First-principles data

formula & case & method & remark & result \\
\hline
bare W(110) & reaction HfCp2Me2 → Hf(C5H5)2Me* + Me* (HfCp2Me2 = bis(cyclopentadienyl)dimethylhafnium) at a full inhibitor layer of pyridine (bound by pyridine → C5H4N* + ½ H2; 4.7 per nm²), 1.48 nm² cell, gas at 10 Pa & transition-state theory on optB88-vdW//r²SCAN+rVV10 & not checked against measurements; a higher saddle may lie on the way; the reference layer relaxed to a lower form; with estimated vibrations & log₁₀ of the net reaction rate per surface site (s⁻¹) at 150 °C, side reactions ignored -31.3; log₁₀ of the net reaction rate per surface site (s⁻¹) at 250 °C, side reactions ignored -26.0; log₁₀ of the net reaction rate per surface site (s⁻¹) at 350 °C, side reactions ignored -22.5 \\
AlN(0001) with every outermost Al atom capped, 75% by NH$_2$ and 25% by NH$_3$ & reaction N-H* + Si(nPr)(OMe)3 → N-Si(nPr)(OMe)2* + MeOH (Si(nPr)(OMe)3 = trimethoxy(propyl)silane), cell footprint 1.00 nm², gas pressure set to 10 Pa & transition-state theory on r²SCAN+rVV10 & this method missed its lab check on sticking probabilities; a higher saddle may lie on the way; the polar slab has an unscreened field & log₁₀ of the net reaction rate per surface site (s⁻¹) at 150 °C, side reactions ignored -14.7; log₁₀ of the net reaction rate per surface site (s⁻¹) at 250 °C, side reactions ignored -12.8; log₁₀ of the net reaction rate per surface site (s⁻¹) at 350 °C, side reactions ignored -11.5; log₁₀ of the net reaction rate per surface site (s⁻¹) at 450 °C, side reactions ignored -10.5 \\
amorphous Si3N4 with 4.3 F and 4.3 NH per nm² & reaction F* + aniline → NHPh* + HF, 1.16 nm² cell, gas at 10 Pa & transition-state theory on r²SCAN+rVV10 & this method missed its lab check on sticking probabilities; its edge-sharing tetrahedra may be unusually reactive; one patch of a glass that a learned potential made; the slab has a lower form; with estimated vibrations & log₁₀ of the net reaction rate per surface site (s⁻¹) at 150 °C, side reactions ignored -10.5; log₁₀ of the net reaction rate per surface site (s⁻¹) at 250 °C, side reactions ignored -8.8; log₁₀ of the net reaction rate per surface site (s⁻¹) at 350 °C, side reactions ignored -7.6; log₁₀ of the net reaction rate per surface site (s⁻¹) at 450 °C, side reactions ignored -6.7 \\
bare Mo(110) & reaction Mo(MeCp)(CO)2(NO) → O* + C8H7MoNO2* (Mo(MeCp)(CO)2(NO) = dicarbonyl(methylcyclopentadienyl)(nitrosyl)molybdenum) at a full inhibitor layer of acetylacetone (enol) (bound by Hacac → C5H7O2* + ½ H2; 3.3 per nm²), less one molecule per cell,, 1.54 nm² cell, gas at 10 Pa & transition-state theory on r²SCAN+rVV10 & not checked against measurements; a spectator ligand has slipped on or left its metal; from a constrained structure, not a true saddle; with estimated vibrations & log₁₀ of the net reaction rate per surface site (s⁻¹) at 150 °C, side reactions ignored 4.2; log₁₀ of the net reaction rate per surface site (s⁻¹) at 250 °C, side reactions ignored 4.1; log₁₀ of the net reaction rate per surface site (s⁻¹) at 350 °C, side reactions ignored 3.6 \\